Calculated properties

polar orthorhombic hafnium oxide in Pca2<sub>1</sub>, (Ti<sub>Hf</sub> + Mg<sub>Hf</sub>) complex, charge -1, spin 1/2, about C1 symmetry, nucleus: Ti with 7 O at 1.78 to 2.52 Å, part of the defect, 3.53 Å from the atom with the most spin
functional: hybrid DFT (HSE06)
remark: not checked against measurements; this charge is never the stable one; the electron may be partly the host's own; the sign means little, as η is near 1
C<sub>Q</sub>(⁴⁷Ti): -36.4 MHz
EFG asymmetry (V<sub>xx</sub> − V<sub>yy</sub>)/V<sub>zz</sub>: 0.90

MgO (magnesium oxide) in Fm-3m, (Ti<sub>Mg</sub> + F<sub>O</sub>) complex, charge +1, spin 1, about C4v symmetry, nucleus: Ti with 5 O at 2.13 to 2.16 Å and 1 F at 2.24 Å, part of the defect and with the most spin
functional: r2SCAN on HSE06 geometries
remark: not checked against measurements
C<sub>Q</sub>(⁴⁷Ti): -11.9 MHz

rutile TiO2 in P42/mnm, Mg on Ti's site next to a vacancy of O, charge -1, spin 1/2, about C1 symmetry, nucleus: Ti with 6 O at 1.92 to 2.00 Å, 3.58 Å from the atom with the most spin, mean of 2 alike
functional: DD-PBE0 on HSE06 geometries
remark: not checked against measurements
C<sub>Q</sub>(⁴⁷Ti): -14.0 MHz

wurtzite aluminum nitride in P6<sub>3</sub>mc, (Ti<sub>Al</sub> + Hf<sub>Al</sub>) complex, charge +1, spin 1/2, about Cs symmetry, nucleus: Ti with 4 N at 1.94 to 2.08 Å, part of the defect and with the most spin
functional: r2SCAN on HSE06 geometries
remark: not checked against measurements
C<sub>Q</sub>(⁴⁷Ti): -27.7 MHz

beta-gallium oxide in C2/m, (Ti<sub>Ga</sub> + Al<sub>Ga</sub>) complex, charge 0, spin 1/2, on the Ga site with 6 O at a mean 2.00 Å and the Ga site with 6 O at a mean 2.00 Å, about C1 symmetry, nucleus: Ti with 6 O at 1.96 to 2.15 Å, part of the defect and with the most spin
functional: r2SCAN on HSE06 geometries
remark: not checked against measurements
C<sub>Q</sub>(⁴⁷Ti): 30.7 MHz

HfSiO4 in I41/amd, Al on Si's site next to Ti on Hf's site, charge 0, spin 1/2, about Cs symmetry, nucleus: Ti with 8 O at 1.93 to 2.31 Å, part of the defect, 2.12 Å from the atom with the most spin
functional: DD-PBE0 on HSE06 geometries
remark: not checked against measurements
C<sub>Q</sub>(⁴⁷Ti): 24.9 MHz